Computed values

r²SCAN run on brownmillerite-type dicalcium aluminate finished: linear pressure coefficient of Eg = 28.6 meV/GPa, calculated change in band gap per unit volumetric strain = -4.44 eV, calculated volume deformation potential of the minimum direct band gap = -4.44 eV, bulk modulus B = 155 GPa